Calculated properties

BiMnS$_5$Sr$_2$ [Cmc2$_1$, No. 36] | r2SCAN | m$_h$* (∥ a): 3.1 m₀ | hole effective mass along c: 7.2 m₀ | m$_h$* (∥ b): 16 m₀
Ag$_3$Bi$_3$Se$_8$Zr [R-3m, No. 166] | HSE06 | calculated smallest direct band-gap energy E$_g$,dir: 1.59 eV | calculated band gap with SOC: 0.57 eV | calculated minimum direct band gap with spin-orbit coupling: 1.11 eV
O$_6$ScTaV [P4$_2$nm, No. 102] | r2SCAN+U | V-projected spin moment magnitude from a calculation with spin-orbit coupling: 0.82 μB | net spin magnetisation including spin-orbit coupling: 1.00 μB per formula unit
SbTm$_3$ [P4$_2$/n, No. 86] | r2SCAN+rVV10 | G-modulus: 35.5 GPa | Young modulus: 90.3 GPa | Poisson's ratio: 0.27 | calculated density: 9.41 g/cm^3 | bulk modulus B: 66.0 GPa | universal anisotropy: 0.19
CuIn2AsS2 [I-4m2] | HSE06 | calculated band gap: 0.6 eV
KO$_6$TeV [P-31c, No. 163] | r2SCAN shifted to the HSE06 gap | refractive index in the long-wavelength limit: 2.01 | electronic dielectric constant: 4.03 | real part of the complex refractive index at 589 nm: 2.10 | long-wavelength Δn: 0.187 | birefringence at 589 nm: 0.224 | Abbe value: 13
Cu3CrS4 [I-42m] | r2SCAN | average Cu Bader charge: 0.62 e | average Cr Bader charge: 1.35 e | average S Bader charge: -0.80 e
KCu2H3S2O10 [C2/m] | HSE06 | calculated band gap: 4.2 eV